Computed values

crystal  symmetry  system  theory  remark  result
CsBaF3  R3c  -  DFT-PBEsol  without LO-TO splitting  highest Γ-point phonon frequency 373 1/cm
ordered Cd0.2Zn0.8Se  R3m  ε_biax = -1.5% in the (0001) plane  vdW-DF2  -  total energy per atom referenced to zero strain 3.780 meV atom⁻¹; average in-plane normal stress (+ tensile, − compressive) -1.415 GPa
Cu3Al2GaS6  C2/m  -  DFT-PBEsol  -  total (electronic + ionic) dielectric constant 11
Cu2InBSe4  I-4  -  PET-OMAD-S (machine-learned potential)  -  average volume per atom 20 A^3/atom
ordered W0.2Mo0.8  R-3m  -  DFT (r2SCAN)  -  average volume per atom 16 A^3/atom
Cs5RbAu2Br4  C2  -  DFT (r2SCAN)  -  total (electronic + ionic) dielectric constant 5
HfZr2SSe5  Cm  -  r²SCAN+D3(BJ)  -  enthalpy of formation -1.6 eV/atom
NiAuIn2  R3m  at the lattice parameters of NiAuAg2  DFT (r2SCAN)  without LO-TO splitting  highest Γ-point phonon frequency 276 1/cm
Cd4SnGeO8  C2/m  -  MACE-MPA-0 (machine-learned potential)  -  Hill shear modulus 41.01 GPa; Young's modulus (Voigt–Reuss–Hill average) 110.5 GPa; Hill-averaged Poisson ratio 0.348; longitudinal sound velocity vl (polycrystalline) 5.173 km s⁻¹; speed of sound (shear waves, polycrystal) 2.500 km s⁻¹; Debye temperature derived from elastic moduli 347.9 K
InGaS2Se  Cm  ε_biax = +0.75% in the (001) plane  hybrid DFT (HSE06)  without LO-TO splitting  highest Γ-point phonon frequency 329 1/cm
Au2Ag2SnSb  R3m  -  DFT (r2SCAN)  -  average volume per atom 23 A^3/atom
Ga2Al3As3Sb2  Imm2  ε_biax = +1.5% in the (001) plane  DFT-PBEsol  -  total energy per atom referenced to zero strain 3.264 meV atom⁻¹; average in-plane normal stress (+ tensile, − compressive) 1.362 GPa
Be2PbZnTe4  P3m1  on the lattice of Be2HgZnTe4  DFT-PBEsol  -  lowest q = 0 optical phonon frequency ν_opt (minus sign if imaginary) -27.47 1/cm
δ1-molybdenum mononitride  -  +2.25% shear deformation between [1-100] and [11-20]  DFT (r2SCAN)  without LO-TO splitting  highest Γ-point phonon frequency 508 1/cm
ordered Mo0.5W0.5Ni4  P4/m  -  PET-OMAD-S (machine-learned potential)  -  Hill shear modulus 95.12 GPa; Young's modulus (Voigt–Reuss–Hill average) 251.4 GPa; maximum zone-centre vibrational frequency of the computational cell 270.2 1/cm; mixing energy relative to MoNi4 and WNi4 in the I4/m structure 0.252 meV atom⁻¹; Hill-averaged Poisson ratio 0.322; longitudinal sound velocity vl (polycrystalline) 5.722 km s⁻¹
K2Na2MgZn3P4  Fmm2  -  DFT-PBEsol  -  average volume per atom 21 A^3/atom
Pt2Si2SO5  Cm  -  DFT (LDA)  doubtful: it includes the strain energy of another functional's geometry  enthalpy of formation -1.5 eV/atom
Al2NP  R3m  pressure: 7.5 GPa  hybrid DFT (HSE06)  -  computed min. direct gap 0.334 eV
YPdP  P6_3/mmc  ε_biax = +3% in the (0001) plane  DFT (r2SCAN)  -  unit-cell parameter a 4.271 Å; lattice constant c 7.359 Å; crystallographic density Dx 6.465 g/cm³; mean nearest-neighbor separation 2.669 Å; shortest bond length from Pd to its first coordination sphere 2.466 Å; first-shell Pd bond distance (max.) 2.466 Å
Y2SiS  P4/mmm  -  DFT-PBEsol  -  bulk modulus B0 84 GPa
ordered Nb0.5Ta1.5Si  Fmm2  -  PET-OMat-S (machine-learned potential)  -  bulk modulus B0 211 GPa
GaAlP2  P-4m2  -0.5% biaxial strain in the (001) plane  PET-OMAD-S (machine-learned potential)  -  average volume per atom 20 A^3/atom
RbLiHgF6  P312  -  WC  doubtful: a missing or small moment may come from starting with too little spin, or none  lowest q = 0 optical phonon frequency ν_opt (minus sign if imaginary) 57.30 1/cm
P2Se  P2_1/m  -  r²SCAN+D3(BJ)  -  unit-cell parameter a 5.254 Å; b-axis lattice constant 3.380 Å; lattice constant c 7.438 Å; crystallographic density Dx 3.715 g/cm³; mean nearest-neighbor separation 2.265 Å; ∠(a, c) of the conventional cell 107.5 deg